MgZrNi4 (F-43m) / linear response in LDA / maximum Stoner factor 0.56